Computed values

Calculations on Co replacing Nb (Co_Nb) in Nb2O5 [No. 2] (1 out of 8) with r2SCAN+rVV10 (remark: doubtful: it includes the strain energy of another functional's geometry) yield an energy of substitution of 9.1 eV.
With rVV10, we obtain for ordered WS1.5Te0.5 [No. 12] a formation enthalpy of -0.6 eV per atom.
With HSE06 hybrid DFT, we obtain for the (100) surface plane of FePt2Ni [No. 119] (thickness t = 7.4 Å) a calculated energy band gap of 0.0 eV.
With r2SCAN meta-GGA, we obtain for Pd2AuSi4 [R-3m] a density of states within about 0.2 eV of the Fermi energy of 0.278 states/eV per atom.